Simulation summary

RPBE run on B substituting for Si at the metastable form of the coincidence interface of Si-terminated NiSi2(111) with N-terminated TiN(111), one solute atom per 0.88 nm², with TiN strained -2.8% and -2.8% to fit a 7:12 surface-cell match at 10.9° rotation (remark: not checked against measurements; an idealized interface, with no sites tried inside the TiN; the clean interface may be only metastable; the solute relaxes over 1 Å off that site) finished: min E_seg vs. substitutional solute in bulk NiSi2 (E_seg < 0: segregation favored) = -1.34 eV